DFT results

BeCdSi$_2$As$_4$ in I$\bar{4}$, #82 | PET-OMAD-S (machine-learned potential) | G$_{VRH}$: 39.68 GPa | isotropic Young's modulus in the Voigt–Reuss–Hill (VRH) scheme: 100.3 GPa | elastic tensor component C$_{11}$: 108.0 GPa | elastic tensor component C$_{12}$: 52.07 GPa | elastic tensor component C$_{13}$: 53.12 GPa | elastic tensor component C$_{33}$: 105.4 GPa
antiperovskite Sc3InN in Pm-3m | DFT (LDA) | frequency of the lowest Γ-point optical mode (negative values denote imaginary frequencies): 155.3 cm^-1
B31 NiSi, -1% axial strain in the [001] direction | DFT-r2SCAN | density of states within about 0.2 eV of the Fermi energy: 0.245 states/eV per atom | strain energy: 0.454 meV per atom | uniaxial stress σ (positive in tension): -1.476 GPa
GaAl$_3$As$_4$ in P$\bar{3}$m1, #164 | GFN1-xTB (tight binding) (remark: doubtful: it relaxed to a cell whose proportions differ from the given one's by over 8%) | frequency of the lowest Γ-point optical mode (negative values denote imaginary frequencies): 52.88 cm^-1